Simulation summary

With r2SCAN meta-GGA, we obtain for Y₂Pd₃Ga₅ in Ibam, orthorhombic a spectral width of the hyperbolic regime of 0.00 eV and a mean ε2 over 800–2500 nm (interband only, no Drude term) of 44.

Calculations on the Mössbauer hyperfine parameters of 99Ru in Sc₃RuAu₂ in P4/mmm, tetragonal with r2SCAN meta-GGA yield a Ru isomer shift relative to Ru metal of -0.09 mm/s, a ruthenium nuclear quadrupole coupling e²Qq of 0.44 mm/s, a ruthenium electric field gradient (Vzz) of 5.68 ×10²¹ V/m² and a Ru-site field-gradient asymmetry parameter of 0.00.

Calculations on Cd₄ZnS₅ in R3m, rhombohedral with r2SCAN meta-GGA yield a single-crystal elastic constant C11 of 91.1 GPa, a single-crystal elastic constant C12 of 47.9 GPa, a single-crystal elastic constant C13 of 44.8 GPa, a single-crystal elastic constant C33 of 107 GPa, a single-crystal elastic constant C44 of 15.9 GPa and a single-crystal elastic constant C14 of -7.8 GPa.

With r2SCAN meta-GGA, we obtain for La₃Zr₇Ir₄ in C2/m, monoclinic an average Bader charge of La of 1.20 e, an average Bader charge of Zr of 1.00 e and an average Bader charge of Ir of -2.64 e.

Calculations on Sr₂LuSbO₆ in R3̄, rhombohedral with r2SCAN meta-GGA yield an effective mass of electrons of 0.41 mₑ.

Calculations on Pr₂(HPO₃)₃·H₂O in P2₁/c, monoclinic with HSE06 hybrid DFT (remark: 4f levels left out) yield a theoretical E_gap of 7.4 eV.

Calculations on Pt₂In₂Ga in Immm, orthorhombic with r2SCAN meta-GGA yield a shear modulus G of 42.9 GPa, an E of 116 GPa, a Poisson's ratio (μ) of 0.35, a mass per unit volume of 12.3 g/cm^3, an inverse volume compressibility of 127 GPa and a universal elastic anisotropy (AU) of 1.8.

Calculations on Sr₂Ag(AsO₄)₂ in C2/m, monoclinic with r2SCAN meta-GGA yield a maximum sphere-projected spin moment of 0.45 μ_B.

With r2SCAN meta-GGA, we obtain for La₆Zn₅Si in Cmmm, orthorhombic an absorption cross section per unit volume of a small sphere in water from 400 to 700 nm of 18 μm²/μm³ and an absorption cross section per unit volume of a small sphere in water from 700 to 1350 nm of 4.4 μm²/μm³.

With r2SCAN meta-GGA, we obtain for Ca₁₂Cu₆Ga in Im3̄, cubic a ΔHf of -0.1 eV/atom.

Calculations on beta-silver iodide in P6₃mc, hexagonal with r2SCAN+rVV10 yield a valence-band separation Ev1 − Ev2 of 0.00 eV.

With r2SCAN+U, we obtain for Zn₂VWO₆ in P2₁/c, monoclinic a mean Zn Bader volume of 9.2 Å^3, a mean V Bader volume of 8.0 Å^3, a mean W Bader volume of 9.5 Å^3 and a mean O Bader volume of 11.2 Å^3.

Calculations on K₃Pb₂NpTe₆ in C2/m, monoclinic with r2SCAN+rVV10 yield a Np 5f electron count per atom (filled states) of 4.0, an occupied Np 5f band centre relative to EF of -0.86 eV, a Te 5s electron count per atom (filled states) of 1.8, an occupied Te 5s band centre relative to EF of -10.03 eV, a Te 5p electron count per atom (filled states) of 4.6 and an occupied Te 5p band centre relative to EF of -1.40 eV.

Calculations on HoCoIn₅ in P4/mmm, tetragonal with r2SCAN meta-GGA yield a mean Ho Bader volume of 17.5 Å^3, a mean Co Bader volume of 15.7 Å^3 and a mean In Bader volume of 23.9 Å^3.

With r2SCAN meta-GGA, we obtain for YPdAl₄ in Cmcm, orthorhombic (remark: metallic, and in good metals electrons carry most of the heat) a Pugh ratio (K/G) of 1.73, a P-wave velocity VP of 6.14 km s⁻¹, a sound velocity vT (shear mode) of 3.51 km s⁻¹, an average sound speed v_avg of 3.90 km s⁻¹, a T_Debye of 441 K and a lower limit of lattice thermal conductivity of 1.1 W/m·K.

Calculations on CeTe₂Br₂ in C2/m, monoclinic with r2SCAN+rVV10 yield an effective mass of electrons of 1.40 mₑ.

With r2SCAN meta-GGA, we obtain for Ba₄LaRu₃O₁₂ in Cm, monoclinic a ΔE to next VB (same spin) of 0.24 eV.

Calculations on LaScTe2 in R3m with r2SCAN+rVV10 yield a shear modulus G of 34.0 GPa, an E of 86.4 GPa, a Poisson's ratio (μ) of 0.27, a mass per unit volume of 6.22 g/cm^3, an inverse volume compressibility of 62.6 GPa and a universal elastic anisotropy (AU) of 1.0.

Calculations on V₆Mo in C2/m, monoclinic with r2SCAN meta-GGA yield a single-crystal elastic constant C11 of 177 GPa, a single-crystal elastic constant C12 of 147 GPa, a single-crystal elastic constant C13 of 102 GPa, a single-crystal elastic constant C22 of 221 GPa, a single-crystal elastic constant C23 of 142 GPa and a single-crystal elastic constant C33 of 259 GPa.

Calculations on Li₂RhAl in F4̄3m, cubic with r2SCAN meta-GGA yield a density of states at the Fermi energy of 0.31 per eV per atom.

With r2SCAN meta-GGA, we obtain for WPt in Amm2, orthorhombic a W–Pt nearest-neighbor distance of 2.75 Å, a NN W–W separation of 2.75 Å and a NN Pt–Pt separation of 2.77 Å.

With r2SCAN meta-GGA, we obtain for Na₂MnGe₂S₆ in Cc, monoclinic a ΔHf of -0.9 eV/atom.

Calculations on Pd₉CuIn₂ in P4/mmm, tetragonal with r2SCAN meta-GGA yield an interband imaginary permittivity ε″ at 0.5 eV of 134, an interband imaginary permittivity ε″ at 0.75 eV of 58, an interband imaginary permittivity ε″ at 1 eV of 32, an interband imaginary permittivity ε″ at 1.25 eV of 29, an interband imaginary permittivity ε″ at 1.5 eV of 24 and an interband imaginary permittivity ε″ at 2 eV of 18.

With r2SCAN+rVV10, we obtain for CaAgScCl₆ in P3̄1c, trigonal a scandium electric field gradient (Vzz) of 0.11 ×10²¹ V/m², a Sc-site field-gradient asymmetry parameter of 0.00, an abs(CQ) for Sc of 0.584 MHz, a highest Sc NQR frequency of 0.125 MHz, a chlorine electric field gradient (Vzz) of -6.33 ×10²¹ V/m² and a Cl-site field-gradient asymmetry parameter of 0.96.

With r2SCAN meta-GGA, we obtain for Sc₄Pd₃Sn in R3̄m, rhombohedral a ρλ product along the least favorable axis of 16.5 ×10⁻¹⁶ Ω m².

With r2SCAN meta-GGA, we obtain for Sr5V2N6 in C2/c an electron DOS effective mass of 2.6 mₑ, a Nc at room temperature of 1.1e+20 per cm³, a CB1–CB2 separation of 0.12 eV, an effective mass of holes of 2.9 mₑ, a hole DOS mass mdh of 3.8 mₑ and an effective valence band density of states (300 K) of 1.9e+20 per cm³.

With HSE06 hybrid DFT, we obtain for Ni2PtS4 in Imma a theoretical Eg (one spin channel) of 1.03 eV.

Calculations on ScZr₁₂Zn₃ in P4/mmm, tetragonal with r2SCAN meta-GGA yield an interband imaginary permittivity ε″ at 3 eV of 13 and an interband imaginary permittivity ε″ at 5 eV of 6.7.

With r2SCAN meta-GGA, we obtain for Eu₅(BO₃)₃Cl in C222₁, orthorhombic a single-crystal elastic constant C11 of 168 GPa, a single-crystal elastic constant C12 of 54.1 GPa, a single-crystal elastic constant C13 of 62.4 GPa, a single-crystal elastic constant C22 of 108 GPa, a single-crystal elastic constant C23 of 61.0 GPa and a single-crystal elastic constant C33 of 128 GPa.

Calculations on BaGd₂Te₄ in Pnma, orthorhombic with r2SCAN+rVV10 yield a bulk modulus B of 43 GPa.

Calculations on BiFeSe in P2₁/c, monoclinic with r2SCAN meta-GGA yield a Fe-site μ_spin magnitude (incl. SOC) of 2.77 μ_B.

With r2SCAN meta-GGA, we obtain for CePdSn in Pnma, orthorhombic an interband imaginary permittivity ε″ at 3 eV of 9.8 and an interband imaginary permittivity ε″ at 5 eV of 9.2.